Simulation summary

| crystal | system | theory | remark | lower-bound log₁₀ uptake-rate ratio, TiN(100)/Si3N4, at 150 °C | lower-bound log₁₀ uptake-rate ratio, TiN(100)/Si3N4, at 250 °C | lower-bound log₁₀ uptake-rate ratio, TiN(100)/Si3N4, at 350 °C | log10 of the TiN(100)/Si3N4 uptake rate ratio, upper limit, at 150 °C | log10 of the TiN(100)/Si3N4 uptake rate ratio, upper limit, at 250 °C | log10 of the TiN(100)/Si3N4 uptake rate ratio, upper limit, at 350 °C |
|---|---|---|---|---|---|---|---|---|---|
| bare TiN(100) versus amorphous Si3N4 with 4.3 NH2 and 4.3 NH per nm² | initial uptake of (2,4-dimethylpentadienyl)(ethylcyclopentadienyl)ruthenium after the inhibitor trimethoxy(propyl)silane (100 Pa; a full layer wherever it stays), precursor at 10 Pa | transition-state theory on r2SCAN+rVV10 (no better than guessing on published processes) | this method missed its lab check on sticking probabilities; first steps on ideal surfaces, not a film's selectivity; one patch of a glass that a learned potential made; the limits are for a further step that takes 1 s or no time; the slab has a lower form; this approach missed its lab check on selectivity | -26.5 | 7.8 | 3.8 | -18.8 | 10.3 | 7.6 |